First-principles data

* TiNbCN (R3m), neutral H interstitial, 28-atom cell: GGA-PBEsol D(E) averaged from about 0.4 eV below to about 0.4 eV above EF 0.343 states/eV per atom